DFT results

DFT (r2SCAN) gives Zr6Sb2As (Amm2) a states at the Fermi level of 0.91 per eV per atom.
DFT (r2SCAN) gives the yttrium manganese germanide Y2MnGe3 (Pmm2) a states at the Fermi level of 0.47 per eV per atom.
DFT (r2SCAN) gives Nb2Fe5GeB2 (P4/mbm) a states at the Fermi level of 0.42 per eV per atom.
r²SCAN+rVV10 predicts that the nickel telluride Ni2Te3 (R-3m) has a states at the Fermi level of 0.53 per eV per atom.
DFT (r2SCAN) gives Y2Sc2Si2N (I4/mmm) a states at the Fermi level of 0.62 per eV per atom.
DFT (r2SCAN) predicts that the manganese tungsten selenide Mn2WSe4 (P1) has a states at the Fermi level of 0.25 per eV per atom.
DFT (r2SCAN) predicts that V6CN3 (R3) has a states at the Fermi level of 0.43 per eV per atom.
DFT (r2SCAN) predicts that SmNiSi2 (Cmcm) has a states at the Fermi level of 0.38 per eV per atom.
DFT (r2SCAN) gives the yttrium platinum germanide Y3Pt4Ge13 (R3c) a states at the Fermi level of 0.27 per eV per atom.
DFT (r2SCAN) predicts that VW4Mo2 (P-1) has a states at the Fermi level of 0.40 per eV per atom.
DFT (r2SCAN) predicts that the Eu-Co-Ga compound EuCo2Ga8 (Pbam) has a states at the Fermi level of 0.21 per eV per atom.
DFT (r2SCAN) gives the vanadium tungsten silicide V5WSi2 (P-4m2) a states at the Fermi level of 1.13 per eV per atom.
DFT (r2SCAN) gives the manganese rhodium arsenide Mn3RhAs4 (P2/m) a states at the Fermi level of 0.34 per eV per atom.
r²SCAN+rVV10 predicts that Sr4TlSb3O (I4/mcm) has a states at the Fermi level of 0.16 per eV per atom.
DFT (r2SCAN) predicts that Ti5TaZn4 (P4/mmm) has a states at the Fermi level of 0.57 per eV per atom.
DFT (r2SCAN) predicts that the Rh-Pd-In compound Rh2PdIn3 (P-3m1) has a states at the Fermi level of 0.46 per eV per atom.